Simulation summary

Crystal; System; Functional; Remark; Result
polar orthorhombic HfO2 (space group 29) with a cation-site Ce fraction of 6.25%; (111)-oriented film at +3% epitaxial strain, biaxial, one Hf30Ce2O64 special quasirandom structure, uniform switching through the t-phase; r²SCAN+rVV10; the tetragonal structure is distorted; "mean anion travel with respect to the cation sublattice 0.477 angstrom; effective charge per anion over the polarisation reversal path -1.91 e"
α-quartz O2Si; (H(i)–P(Si)) defect complex, in the q = 0 charge state; r2SCAN; -; Bader partial charge q on one oxygen atom lying 4.9 Å from the defect center -1.62 e